First-principles data

r2SCAN shifted to the HSE06 gap run on Cs4RhO5 in I4 finished: calculated onset energy in excess of the band gap Eg = 0.03 eV, threshold energy for direct absorption of 10 per micrometer = 2.70 eV, linear absorption coefficient (direct transitions, 589 nm) = 0.00 per μm, theoretical maximum power conversion efficiency of a 0.5 μm thick solar cell from direct absorption = 18.3 %
r2SCAN shifted to the HSE06 gap run on Cu2(SO4)3 in C2/c finished: calculated onset energy in excess of the band gap Eg = 0.06 eV, threshold energy for direct absorption of 10 per micrometer = 1.71 eV, linear absorption coefficient (direct transitions, 589 nm) = 52 per μm, theoretical maximum power conversion efficiency of a 0.5 μm thick solar cell from direct absorption = 29.6 %